We ran vdW-DF2 on Y5ScAsS5 (P1) (remark: doubtful: it includes the strain energy of another functional's geometry) and found that its mixing enthalpy with respect to C2/m Sc6AsS5 and C2/m Y6AsS5 is 8.433 meV per atom.
When Y3Sc3AsS5 (Cm) is calculated with mBEEF (remark: doubtful: it includes the strain energy of another functional's geometry), the mixing enthalpy with respect to C2/m Sc6AsS5 and C2/m Y6AsS5 is 16.71 meV per atom.